Computed values

Q: What does PBEsol ΔSCF on r²SCAN+rVV10 geometries give for a surface In atom (bonded to 5 O, and to F of the adsorbate; 0.9 Å below the adsorbate-free surface's top heavy atom; one of 2 alike) beside reacted SiF4 (split into F3Si (on O) and F (on In)) on bare (111) slab of bixbyite-phase In$_{2}$O$_{3}$ (coverage 0.56 per nm²) (remark: its lab check passed, but had no case like this; its calibration, in a metal, may not carry over; other products may be lower)?
A: The In 3d5/2 binding energy (referenced to the vacuum level of the adsorbate-free surface, calibrated to one measured line) is 449.58 eV.